First-principles data

At the PBEsol level, Ga4NPAs2 (space group Amm2, no. 38) shows an E_form of -0.2 eV atom⁻¹.

According to PBEsol, TaRu2RhAl2 (space group P4mm) has an E_form of -0.7 eV atom⁻¹.